Calculations on ScGe2SbTe5 (P3m1) (-3% (0001) biaxial strain) with rev-vdW-DF2 yield a strain along the (0001) plane normal of 2.399 %.
With PBE+D3, we obtain for SiO2 (C2/c) (remark: doubtful) a hole effective mass (harmonic mean over directions) of 3.663 mₑ.
Calculations on CdHgZn3S5 (R3m) (+0.8% biaxial strain in the (0001) plane) with WC yield an average volume per atom of 22.0 Å³ per atom.
With LDA, we obtain for ordered PbS0.5Se0.5 (R-3m) an average volume per atom of 25.7 Å³ per atom.
Calculations on GeSnO2 (P21/m) (on the lattice of CdSnO2) with rev-vdW-DF2 yield an average nearest-neighbor distance ⟨dNN⟩ of 2.142 Å and an average nearest-neighbor distance at the 4-coordinate Ge site of 2.143 Å.
Calculations on ordered Sn0.125Si0.875 (Amm2) (+1% (001) biaxial strain) with PBEsol yield an average volume per atom of 21.9 Å³ per atom.
With r2SCAN, we obtain for Rb3Ag3Bi2 (P-6m2) a density ρ of 5.774 g cm⁻³, an average nearest-neighbor distance ⟨dNN⟩ of 3.172 Å, a length of lattice vector a of 5.617 Å, a cell parameter along the c axis of 10.51 Å and an average distance from the Rb site to its first coordination shell of 3.627 Å.
With HSE06, we obtain for Cd5ZnS6 (P3m1) (+1% (0001) biaxial strain, out-of-plane dimension fixed) a computed band gap of 2.32 eV.
Experiment gives unstrained AlSb (F-43m) a hole mass of 0.4 m_e. Calculations on wurtzite AlSb (+0.5% (11-20) biaxial strain) with GLLB-SC yield a hole effective mass (harmonic mean over directions) of 0.248 mₑ.
Calculations on AlGaNP (Pm) (+2.25% shear strain between [001] and [100]) with PBE (remark: without LO-TO splitting) yield a highest phonon wavenumber at q = 0 (without LO–TO splitting) of 656 cm-1.
Calculations on CoGe (Pm-3m) with r2SCAN yield a net magnetization of 0.45 μB per atom.
Calculations on TiBiFe2O6 (R3) (ε_[0001] = -1.6%, uniaxial) with PBE+U yield a largest local spin magnetic moment μ_spin of 4.045 μB.
With LDA, we obtain for NbVGa6 (C2/m) (+6.75% [100]/[010] shear strain) (remark: doubtful) a distance from Ga to its farthest first-shell neighbor of 2.917 Å.
With PET-OMat-S (machine-learned potential), we obtain for CoNiAl3 (R3m) an average volume per atom of 13.6 Å³ per atom.
With r2SCAN, we obtain for a freestanding sheet of ordered W0.5Mo0.5Te2 a valence band maximum below the vacuum level of 4.93 eV.
Calculations on ordered In0.5Al0.5Sb (P-4m2) (-0.75% (001) biaxial strain) with GW (G0W0@PBE) yield a computed band gap of 0.82 eV.
With PW91, we obtain for Hf3TiN4 (R-3m) (+1.6% biaxial strain in the (10-10) plane) a mean density of states in a window of roughly ±0.2 eV centred on EF of 0.340 states/eV per atom.
With PBE+D3(BJ), we obtain for MgSiN2 (R-3m) a ΔE (vs. Pna21 phase) of 220.1 meV per atom.
Calculations on InScAsI (P-6m2) (2 GPa) with rev-vdW-DF2 yield an average volume per atom of 29.1 Å³ per atom.
With rev-vdW-DF2, we obtain for Ga2B2N3As (Pmm2) (6 GPa) an average volume per atom of 12.4 Å³ per atom.
Calculations on Fe2Co3Ni3 (P-4m2) with PBEsol (remark: doubtful: it includes the strain energy of another functional's geometry) yield a ΔEf of -0.03 eV atom⁻¹.
Calculations on GaCu2InO4 (C2/m) with PBEsol yield an electron effective mass m* of 0.46 mₑ.
With PBE, we obtain for dolomite-type SrB2SnO6 an electron effective mass m* of 0.66 mₑ.
With PET-OMAD-S (machine-learned potential), we obtain for Cd4Se3Te (P3m1) an average volume per atom of 29.6 Å³ per atom.